First-principles data

We ran Boltzmann equation in r2SCAN on MgZn4Se5 [P3m1] and found that its mean lattice thermal conductivity at 300 K by the Boltzmann equation in r2SCAN is 12.13 W/(m K), its lattice thermal conductivity in its worst direction at 300 K by the Boltzmann equation in r2SCAN is 9.01 W/(m K), its ratio of the best direction's lattice thermal conductivity to the worst's at 300 K by the Boltzmann equation in r2SCAN is 1.52 and its mean width of the phonons, as a share of their frequency, at 300 K by the Boltzmann equation in r2SCAN is 0.85 %.